Computed values

Bi substituting for Cd in Ba2CdSe3 (space group Pnma) (1 in 8) was studied in PET-MAD-S 1.6+D3(BJ) (machine-learned potential), where its substitution energy equals 2.10 eV.
A neutral P interstitial in La3PSe2 (space group C2/m) (36-atom cell, from the pure elements) was studied in PET-OMat-S (machine-learned potential), where its formation energy equals 1.57 eV.
Within DFT-r2SCAN, IrRuCo2Ni4Al8 (space group Fmm2) is found to have a spin polarisation near the Fermi level of -6.45 %.
Neutral V_Ta in Ta2Pd9Zn (space group P4/mmm) (24-site supercell, all Δμ = 0 relative to the elemental phases) was studied in BEEF-vdW (remark: doubtful: it includes the strain energy of another functional's geometry), where its formation energy equals 2.19 eV.
Within DFT-r2SCAN, neutral Te_Sc (9-fold site) in Sc5Si2Te (space group Fmmm) (32-site supercell, all Δμ = 0 relative to the elemental phases) is found to have a formation energy of 0.48 eV.
Ca2RhN2 (space group I4/mmm) was studied in SCAN (remark: doubtful: it includes the strain energy of another functional's geometry), where its formation energy equals -0.71 eV/atom.
Within DFT-HSE06, an atomically thin sheet of PdN2O6 is found to have a lattice constant a of 5.742 Å, a lattice constant b of 8.168 Å and a height between the outermost atoms of 4.361 Å.
Within DFT-HSE06, Zn substituting for B in AgBO2 (space group C2/m) (1 in 8) is found to have a computed widest gap near the Fermi level of 2.780 eV.
Within DFT-r2SCAN, FeNiZn2 (space group P4/mmm) is found to have a lattice constant a of 2.615 Å, a lattice constant c of 7.090 Å, a density of 8.404 g/cm³, a mean distance to the nearest neighbour of 2.524 Å and a shortest distance between two atoms of 2.493 Å.
NaLiH6Si4O12 (space group Cc) was studied in DFT (LDA) (remark: doubtful: it includes the strain energy of another functional's geometry), where its formation energy equals -2.36 eV/atom.
Within r²SCAN+D4, SrAu2SiSe4 (space group I222) is found to have a mean electron effective mass of 0.26 m_e.
The (001) surface of CoGaGe (space group P4/nmm) (10.9 Å thick film) was studied in SevenNet-0 (machine-learned potential), where its surface energy equals 0.47 J/m2.